Crystal  Symmetry  Case  Functional  Result  experimental value
Ga3Al2As5  Cm  -  r²SCAN  lattice constant a 6.948 Å; lattice constant b 4.013 Å; lattice constant c 16.52 Å  -
(10-10)-oriented hcp Mg surface  No. 194  16.5 Å thick  PBEsol  surface energy 0.71 J/m²  Mg (P63/mmc): mean surface energy = 0.79 J/m²